Simulation summary

AlVSbO6 (P4_2nm) by r²SCAN+U and HSE06 -> largest longitudinal e 0.27 C/m², largest longitudinal d 0.7 pC/N, largest shear d 1.3 pC/N, size of hydrostatic d 0.3 pC/N, largest longitudinal g 4.9 mV m/N, largest thickness coupling k2 0.1 %
Cu(C4H4N2)(SCN) (P2_1) by r²SCAN+rVV10 and r²SCAN -> largest longitudinal e 0.25 C/m², largest longitudinal d 6.0 pC/N, largest shear d 13.1 pC/N, size of hydrostatic d 5.4 pC/N, largest longitudinal g 137 mV m/N, largest thickness coupling k2 2.7 %
ZnIn2Se4 (P-42m) by r²SCAN+rVV10 and r²SCAN -> largest longitudinal e 0.28 C/m², largest longitudinal d 4.4 pC/N, largest shear d 7.9 pC/N, size of hydrostatic d 0.0 pC/N, largest longitudinal g 46.7 mV m/N, largest thickness coupling k2 1.0 %
RbBi(SCN)4 (P21212) by r2SCAN -> largest longitudinal e 0.09 C/m², largest longitudinal d 6.1 pC/N, largest shear d 15.4 pC/N, size of hydrostatic d 0.0 pC/N, largest longitudinal g 51.9 mV m/N, largest thickness coupling k2 0.3 %